Computed values

CsIn3Ga2O8 in R-3m / r²SCAN / E_f: -1.8 eV per atom
Li₂₃N₈H in Pmn2₁, orthorhombic, ion: Li, by: vacancy, directions: 3 / a learned potential (on structures that it relaxed and DFT didn't) / MLIP migration energy for three-dimensional vacancy-mediated Li diffusion: 0.19 eV
GaAl₂P₃ in Cc, monoclinic / r²SCAN / E_f: -0.7 eV per atom
RbGdO₂ in R-3m, rhombohedral / r2SCAN+rVV10 / E_f: -2.9 eV per atom
Ti4GaC3 in P63/mmc / r²SCAN / modulus of rigidity (G): 149 GPa / elastic modulus: 353 GPa
Ba₁₈Y₁₁BiMo₆O₅₄ in P-1, triclinic / HSE / calculated band gap with SOC: 1.16 eV
Zn₂AsI in I-42d, tetragonal / r2SCAN+rVV10 / E_f: -0.4 eV per atom
beta-CdP2 in P43212 / r²SCAN / D_calc: 4.13 g/cc / E_hull (compound itself excluded from the hull): -46 meV atom⁻¹ / crystal binding energy relative to isolated atoms: 2.82 eV per atom; vs lab value: CdP2 (tetragonal): density 4.19 g/cm³